Computed values

PdSnSe₄ (P2/m), two-dimensional structure, 3-layer by rVV10 → DOS near EF (about ±0.2 eV) 0.220 states/eV per atom
ThPtIn (P-62m), (10-10) surface, 6.5 Å film by N12 → DOS near EF (about ±0.2 eV) 1.217 states/eV per atom
HfCu₂In(110) slab (Fm3̄m), slab thickness = 6.7 Å by DFT (LDA) → DOS near EF (about ±0.2 eV) 0.684 states/eV per atom
Cs₂BiF₆(111) slab (Fm3̄m), slab thickness = 16.1 Å by DFT-PBEsol (remark: doubtful: the average over energy may be far from the value at the Fermi level itself, and can even change the other way) → DOS near EF (about ±0.2 eV) 0.542 states/eV per atom